Simulation summary

| Compound | Space group | System | Theory | Result |
|---|---|---|---|---|
| tetragonal Sr2IrN2 | I4/mmm | (110) slab, top layer Sr2IrN2, then Sr2IrN2 | r²SCAN | workfunction 2.64 eV |
| triclinic Cu4Mo5O17 | P-1 | (1-10) slab, top layer O, then Cu, O and 2 O | r²SCAN | outward relaxation of surface O atoms relative to the slab center 0.04 Å |